DFT results

HISS run on vacant O site with 2 N occupying 2 adjacent O sites, near the amorphous HfO2/amorphous In2O3 interface, in the amorphous In2O3, 0.6 Å away from interface 1 (remark: one site in one model; one charge is only metastable; the glass itself may hold the carrier; a nearby site is lower; a lower state of another sort isn't counted; includes a wider rearrangement of the stack; an unsure charge correction; the same calculation in HSE06 missed its lab check) finished: transition level above valence band of amorphous In2O3 (+5/+4) = 3.64 eV
DFT-HSE06 run on β-gallium(III) oxide (#12), C-on-O substitution paired with an O monovacancy, 3-fold Ga-coordinated O site (mean distance 1.91 Å) and 4-fold Ga-coordinated O site (mean distance 2.01 Å), total magnetic moment 1 μB for q = +1 and 0 μB for q = 0, metastable configuration for q = +1 (remark: one charge is never the lowest (negative U); such energies were too low in their lab check) finished: vertical emission energy if radiative (electron capture at charge +1) = 0.52 eV, vertical photoionization energy (electron release from charge 0) = 3.01 eV
DFT-HSE06 run on zircon-type hafnium orthosilicate, F-on-O substitution paired with H in an interstitial position, charge +1, spin 1/2, about C1 symmetry, nucleus: O with 1 Si at 1.61 Å and 2 Hf at 2.15 to 2.25 Å, 2.06 Å from the atom with the most spin (remark: this charge is never the stable one) finished: principal ¹⁷O hyperfine value (smallest in size) = -31.3 MHz, principal ¹⁷O hyperfine value (middle in size) = -31.7 MHz, principal ¹⁷O hyperfine value (largest in size) = -77.0 MHz, core-polarization part of the isotropic ¹⁷O hyperfine coupling = 11.8 MHz
DFT-r2SCAN run on monoclinic zirconium dioxide, Nb-on-Zr substitution paired with a Sr-on-Zr substitution, charge -1, atom: Nb with 7 O at 1.84 to 2.26 Å, part of the defect finished: Bader charge of Nb (ground state) = 2.80 e
DFT-HSE06 run on zinc blende boron phosphide (#216), Br-on-P substitution finished: transition level above valence band (+2/+1) = 0.93 eV, transition level below conduction band (+2/+1) = 1.03 eV, transition level above valence band (+1/0) = 1.47 eV, transition level below conduction band (+1/0) = 0.50 eV
HISS run on interstitial H atom near the interface of a HfSiO4 layer on Si(001), 0.1 Å into the Si from interface 1, the upper (001) face of Si against HfSiO4, bonded to 1 O at charge +1, bonded to 1 Si at charge -1, Fermi level at the VBM of Si, against H2 molecules (remark: one site in one model; includes a wider rearrangement of the stack; not converged with the cell's size; not checked against measurements) finished: formation energy (charge +1) = -0.86 eV
DFT-HSE06 run on GaN (gallium(III) nitride), B-on-Ga substitution paired with a Be-on-Ga substitution, charge 0, spin 1/2, about Cs symmetry, nucleus: Ga with 4 N at 1.92 to 2.01 Å, 2.01 Å from the atom with the most spin, mean of 2 alike finished: quadrupole coupling eQVzz/h of ⁶⁹Ga = 20.1 MHz, field-gradient asymmetry η = 0.38, net spin on the atom (in its Voronoi cell) = -0.007 electrons, net s spin on the atom (in its PAW sphere) = -0.005 electrons, net p spin on the atom (in its PAW sphere) = -0.011 electrons, net d spin on the atom (in its PAW sphere) = 0.007 electrons
DFT-r2SCAN run on 4H-silicon carbide, Ga-on-Si substitution paired with a Si monovacancy, h-site Si next to h-site Si, N↑ − N↓ equivalent to 1 μB with defect charge 0 and 2 μB with defect charge -1, not the ground-state form but a metastable one at charge -1 (remark: the same atoms are lower as another defect; may be a broken-symmetry spin state; the spin is unsure; the pair isn't bound at some charges; this method missed its lab check) finished: transition level above valence band (0/-1) = 0.45 eV, transition level below conduction band (0/-1) = 2.16 eV
r2SCAN+rVV10 run on bare Cu(100), band of the antisymmetric Si-C stretch of CH3 bonded to Si (mixed with the rock of CH3 bonded to Si; 2 modes per cell) at the reacting site after the step SiMe3(NMe2) → SiMe3* + NMe2*, 1.0 nm² cell (remark: not checked against measurements; the product may have lower forms) finished: infrared intensity (per cell, field normal to the surface) = 0.0 km/mol
B3LYP-D4/C-PCM run on the aqueous oxidation of the Ge-Si bond of GeH(OH)2-SiH3 (a cluster model of SiGe) by ClO⁻, 3 further explicit waters, etchant at 1 mol/L, multistep oxidation (remark: this method missed its lab check; only the oxidant's O transfer was searched, and its Cl transfer may be much faster; ωB97M-V's barriers for Ge and SiGe are far above those from measured etch rates) finished: Gibbs energy rise at 25 °C (between the two points that set ωB97M-V's barrier) = 38.7 kJ/mol
PBEsol on r2SCAN+rVV10 geometries run on short-circuited NiSi2(001)/ZrO2(001)/NiSi2(001) capacitor with a ferroelectric Pca2_1 film and Ni-terminated electrodes, t_FE = 8 cation layers, NiSi2 (fluorite type) strained to match the FE, single domain, abrupt electrode/FE interfaces, P = 0 for cubic fluorite (remark: the same calculation in r2SCAN+rVV10 missed its lab check; the electrode is strained by up to 5.8%; includes any change in the interface's bonding) finished: change in the electron barrier on polarization switching (pointing away from the electrode minus toward it) = -0.58 eV
harmonic transition-state theory on rev-vdW-DF2 run on reaction Rh(EtCp)(cod)* → Rh(cyclo[CH2CH2CHCHCH2CHCHCH])(EtCp)* + H* on Rh(111) precovered with 5.7 CO per nm², 1.57 nm² cell, cod: 1,5-cyclooctadiene (remark: this method missed its lab check on clean surfaces' barriers; the barrier may be too high, as the path starts above the reactants' lowest state; any barrier to entering the layer is left out; may be too fast, as any rise to the separated fragments isn't counted) finished: log10 of the reaction probability per collision from the gas (300 °C, if the layer doesn't block it) = 0.0
harmonic transition-state theory on optB88-vdW//rev-vdW-DF2 run on dissociation of adsorbed O2 into 2 adsorbed O atoms on Ir(100) (remark: the same calculation in rev-vdW-DF2 missed its lab check on barriers; it probably has a faster way to split) finished: log10 of the forward rate constant in s⁻¹ (200 °C) = 12.6, log10 of the forward rate constant in s⁻¹ (300 °C) = 12.7, log10 of the forward rate constant in s⁻¹ (400 °C) = 12.8, log10 of the backward rate constant in s⁻¹ (300 °C, per site at unit coverages) = -7.2, log10 of the reaction probability per collision from the gas (300 °C) = 0.0
DFT-r2SCAN run on bcc Mo(110) / 4 atomic planes of CsCl-type NiAl(110) / bcc Mo(110) junction, layers given from bottom to top, coincidence supercell of 6:4:6 surface cells, strain ≤ 3.1%, close-packed directions rotated by 16° then 16° from one crystal to the next (remark: an idealized interface) finished: interlayer spacing (between the lower Mo and the NiAl) = 2.30 Å, shortest Mo-Al distance (between the lower Mo and the NiAl) = 2.69 Å, shortest Mo-Ni distance (between the lower Mo and the NiAl) = 2.59 Å
optB86b-vdW on r2SCAN geometries run on ZrB2 (zirconium diboride) (#191), Cr interstitial migration (remark: not checked against measurements) finished: migration barrier (in all three dimensions) = 1.07 eV, energy of the true interstitial above the lowest form, where it takes a host atom's site = 0.21 eV, migration barrier as a true interstitial, never resting on a host atom's site = 0.86 eV
one-shot HSE06 on r2SCAN+rVV10 orbitals and geometries run on anatase TiO2 (101) (bulk I41/amd, free-standing slab, 6 cation layers), 2×1 cell, bare, 1 Si_Ti per 39 Å² cell, dopants in the second cation layer (remark: not checked against measurements; one-shot gaps come out too wide in this compound; the k-mesh can miss a band edge) finished: electron affinity (face near the dopants) = 4.22 eV, electron affinity (far face) = 4.23 eV, calculated band gap (counting any surface states) = 4.2 eV
r2SCAN+rVV10 run on clean Ru(0001), C atom (bonded to O and 3 C) of intact adsorbed tBuOH, adsorbate coverage of 0.99 per nm² finished: bond length C-O = 1.47 Å, shortest bond length C-C = 1.51 Å, longest bond length C-C = 1.52 Å, height above the adsorbate-free surface's top heavy atom = 3.4 Å
RPBE on r2SCAN geometries run on TaN (P-62m), W on Ta's site, the lowest of the inequivalent sites (remark: not checked against measurements; may not be converged with the cell's size) finished: solution energy (against bulk W and bulk Ta) = 1.81 eV
r2SCAN ΔSCF on HSE06 geometries run on pseudomorphic Si0.5Ge0.5 on Si(001), Ge atom (bonded to 2 Si at 2.38 to 2.39 Å and 2 Ge at 2.42 to 2.44 Å; 3.8 Å from the defect's centre; 2.1 Å into the Si0.5Ge0.5 from the interface) at a Ge vacancy (charge 0; 4.9 Å into the Si0.5Ge0.5 from the interface) in a stack (remark: atoms' shifts narrowly missed their lab check; one small model of the interface) finished: core-level Ge 2p binding-energy shift (relative to the same atom without the defect) = -0.09 eV
r2SCAN+rVV10 on r2SCAN geometries run on an extra Ti atom in amorphous Si4O5N2, Fermi level at mid-gap (remark: not checked against measurements; a learned potential made the glass; no lower charge was tried) finished: most stable charge state = 0.00 e
r2SCAN+rVV10 run on shorted metal-ferroelectric-metal structure of Pca2_1 HfO2(001) with Ti-terminated TiN(111) as top and bottom electrodes, 8 cation planes thick, rock-salt TiN strained to fit the film, abrupt single-domain model, polarization counted from cubic fluorite, with 1/2 F added for each outermost cation at its top interface, polarized toward the top interface, planes counted from the interface that the polarization points away from (remark: not checked against measurements) finished: density of states at the Fermi level in cation plane 7 = 0.015 per eV per cation, density of states at the Fermi level in cation plane 8 = 0.19 per eV per cation
DFT-HSE06 run on AlN (aluminum nitride), Ga-on-Al substitution paired with a Hf-on-Al substitution, ground-state configuration in each charge state (remark: not checked against measurements) finished: change in formation energy at a hydrostatic volume change of -1.5% (charge -1, Fermi level at the valence band top) = 327 meV, change in formation energy at a hydrostatic volume change of +1.5% (charge -1, Fermi level at the valence band top) = -322 meV, change in formation energy at -2% biaxial strain in the (001) plane (charge -1, Fermi level at the valence band top) = 770 meV, change in formation energy at +2% biaxial strain in the (001) plane (charge -1, Fermi level at the valence band top) = -826 meV, change in formation energy at -1% strain under uniaxial stress along [100] in the most favourable orientation (charge -1, Fermi level at the valence band top) = 133 meV, change in formation energy at +1% strain under uniaxial stress along [100] in the most favourable orientation (charge -1, Fermi level at the valence band top) = -163 meV
PBE0-D3(BJ)//ωB97X-D3(BJ) run on gas-phase abstraction reaction between Al(N(CH3)2)3 and oxygen atoms producing Al(CH3NCH2)(N(CH3)2)2 plus OH (remark: the same calculation in ωB97M-V missed its lab check on activation energies; the saddle lies below the separated products) finished: activation enthalpy at 298 K (from separated reactants, triplet path) = -202.3 kJ/mol
PBE0-D3(BJ)/SMD//B3LYP-D4 run on the aqueous cleavage of the Si-O bond of Si(OH)3-OSiH3 (a cluster model of SiO2) by acid hydrolysis with H3O⁺, 4 further explicit waters, etchant at 1 mol/L, associative path (remark: this method missed its lab check; in ωB97M-V/SMD it lies below a neighboring minimum, so is no barrier from that side; probably too high, as the hydronium must stay beside the bond) finished: Gibbs energy of the first transition state relative to the separated reactants (Si-O forms, 25 °C) = 64.8 kJ/mol, Gibbs energy of the second transition state relative to the separated reactants (H transfer, 25 °C) = 79.4 kJ/mol